Computed values

binary-encounter-Bethe (BEB) theory on G0W0 levels//ωB97X-D3(BJ) gives gaseous WCl (name: tungsten monochloride) (remark: not checked against measurements) a total electron ionization cross section at 10 eV of 0.676 Å², a total electron ionization cross section at 12 eV of 1.66 Å², a total electron ionization cross section at 15 eV of 3.63 Å², a total electron ionization cross section at 20 eV of 6.16 Å², a total electron ionization cross section at 30 eV of 8.92 Å² and a total electron ionization cross section at 50 eV of 10.5 Å². binary-encounter-Bethe (BEB) theory on G0W0 levels//ωB97X-D3(BJ) predicts that gaseous C2H5 (name: ethyl radical) (remark: not checked against measurements) has a total electron ionization cross section at 10 eV of 0.129 Å², a total electron ionization cross section at 12 eV of 0.317 Å², a total electron ionization cross section at 15 eV of 0.760 Å², a total electron ionization cross section at 20 eV of 2.12 Å², a total electron ionization cross section at 30 eV of 4.19 Å² and a total electron ionization cross section at 50 eV of 5.83 Å². binary-encounter-Bethe (BEB) theory on Hartree-Fock orbitals with an ωB97M-V threshold predicts that gaseous CoCl(CO) (name: carbonylchlorocobalt) (remark: not checked against measurements) has a total electron ionization cross section at 10 eV of 0.0568 Å², a total electron ionization cross section at 12 eV of 0.373 Å² and a total electron ionization cross section at 15 eV of 1.32 Å². binary-encounter-Bethe (BEB) theory on Hartree-Fock orbitals with an ωB97M-V threshold predicts that gaseous BCl2(dmae) (name: dichloro(2-dimethylaminoethoxy)borane) (remark: not checked against measurements) has a total electron ionization cross section at 10 eV of 0.0235 Å². binary-encounter-Bethe (BEB) theory on G0W0 levels//ωB97X-D3(BJ) predicts that gaseous SnMeCl2 (name: dichloro(methyl)tin) (remark: not checked against measurements) has a total electron ionization cross section at 10 eV of 0.109 Å², a total electron ionization cross section at 12 eV of 0.523 Å², a total electron ionization cross section at 15 eV of 2.54 Å², a total electron ionization cross section at 20 eV of 6.18 Å², a total electron ionization cross section at 30 eV of 10.8 Å² and a total electron ionization cross section at 50 eV of 14.0 Å². binary-encounter-Bethe (BEB) theory on G0W0 levels//ωB97X-D3(BJ) predicts that gaseous SiCl2Br (name: bromodichlorosilyl radical) (remark: not checked against measurements) has a total electron ionization cross section at 10 eV of 0.0781 Å², a total electron ionization cross section at 12 eV of 0.417 Å², a total electron ionization cross section at 15 eV of 2.26 Å², a total electron ionization cross section at 20 eV of 5.84 Å², a total electron ionization cross section at 30 eV of 10.4 Å² and a total electron ionization cross section at 50 eV of 13.6 Å². binary-encounter-Bethe (BEB) theory on G0W0 levels//ωB97X-D3(BJ) gives gaseous GaMe2(SMe) (name: (methanethiolato)dimethylgallium) (remark: not checked against measurements) a total electron ionization cross section at 10 eV of 0.261 Å², a total electron ionization cross section at 12 eV of 1.22 Å², a total electron ionization cross section at 15 eV of 3.11 Å², a total electron ionization cross section at 20 eV of 7.14 Å², a total electron ionization cross section at 30 eV of 12.5 Å² and a total electron ionization cross section at 50 eV of 16.4 Å². binary-encounter-Bethe (BEB) theory on G0W0 levels//ωB97X-D3(BJ) gives gaseous TiOI2 (name: diiodooxotitanium) (remark: not checked against measurements) a total electron ionization cross section at 10 eV of 0.00182 Å², a total electron ionization cross section at 12 eV of 1.34 Å², a total electron ionization cross section at 15 eV of 4.26 Å², a total electron ionization cross section at 20 eV of 8.16 Å², a total electron ionization cross section at 30 eV of 12.7 Å² and a total electron ionization cross section at 50 eV of 15.4 Å². binary-encounter-Bethe (BEB) theory on G0W0 levels//ωB97X-D3(BJ) predicts that gaseous InMe3(SMe2) (name: (dimethyl sulfide)trimethylindium) (remark: not checked against measurements) has a total electron ionization cross section at 10 eV of 0.554 Å², a total electron ionization cross section at 12 eV of 1.65 Å², a total electron ionization cross section at 15 eV of 4.45 Å², a total electron ionization cross section at 20 eV of 10.1 Å², a total electron ionization cross section at 30 eV of 18.1 Å² and a total electron ionization cross section at 50 eV of 24.3 Å². binary-encounter-Bethe (BEB) theory on G0W0 levels//ωB97X-D3(BJ) predicts that gaseous CdBr (name: cadmium monobromide) (remark: not checked against measurements) has a total electron ionization cross section at 10 eV of 0.227 Å², a total electron ionization cross section at 12 eV of 1.24 Å², a total electron ionization cross section at 15 eV of 2.89 Å², a total electron ionization cross section at 20 eV of 4.92 Å², a total electron ionization cross section at 30 eV of 7.60 Å² and a total electron ionization cross section at 50 eV of 9.36 Å². binary-encounter-Bethe (BEB) theory on Hartree-Fock orbitals with an ωB97M-V threshold predicts that gaseous NiI2 (name: nickel diiodide) (remark: not checked against measurements) has a total electron ionization cross section at 10 eV of 0.0168 Å² and a total electron ionization cross section at 12 eV of 1.19 Å². binary-encounter-Bethe (BEB) theory on G0W0 levels//ωB97X-D3(BJ) gives gaseous BBr3(SMe2) (name: tribromo(dimethyl sulfide)boron) (remark: not checked against measurements) a total electron ionization cross section at 10 eV of 0.0862 Å², a total electron ionization cross section at 12 eV of 1.93 Å², a total electron ionization cross section at 15 eV of 5.57 Å², a total electron ionization cross section at 20 eV of 11.6 Å², a total electron ionization cross section at 30 eV of 19.4 Å² and a total electron ionization cross section at 50 eV of 24.8 Å². binary-encounter-Bethe (BEB) theory on Hartree-Fock orbitals with an ωB97M-V threshold predicts that gaseous MoCl4(OtBu) (name: (tert-butoxo)tetrachloromolybdenum) (remark: not checked against measurements; its ionization threshold is unsure) has a total electron ionization cross section at 10 eV of 0.0810 Å². binary-encounter-Bethe (BEB) theory on G0W0 levels//ωB97X-D3(BJ) gives gaseous PH2Ph (name: phenylphosphine) (remark: not checked against measurements) a total electron ionization cross section at 10 eV of 0.247 Å², a total electron ionization cross section at 12 eV of 1.29 Å², a total electron ionization cross section at 15 eV of 3.50 Å², a total electron ionization cross section at 20 eV of 7.62 Å², a total electron ionization cross section at 30 eV of 13.5 Å² and a total electron ionization cross section at 50 eV of 17.8 Å². binary-encounter-Bethe (BEB) theory on G0W0 levels//ωB97X-D3(BJ) predicts that gaseous MoO2(OH) (name: hydroxodioxomolybdenum) (remark: not checked against measurements) has a total electron ionization cross section at 10 eV of 0.0432 Å², a total electron ionization cross section at 12 eV of 0.197 Å², a total electron ionization cross section at 15 eV of 1.05 Å², a total electron ionization cross section at 20 eV of 3.07 Å², a total electron ionization cross section at 30 eV of 5.92 Å² and a total electron ionization cross section at 50 eV of 8.58 Å². binary-encounter-Bethe (BEB) theory on G0W0 levels//ωB97X-D3(BJ) gives gaseous MgF (name: magnesium monofluoride) (remark: not checked against measurements) a total electron ionization cross section at 10 eV of 0.416 Å², a total electron ionization cross section at 12 eV of 0.789 Å², a total electron ionization cross section at 15 eV of 1.42 Å², a total electron ionization cross section at 20 eV of 2.38 Å², a total electron ionization cross section at 30 eV of 3.43 Å² and a total electron ionization cross section at 50 eV of 4.12 Å².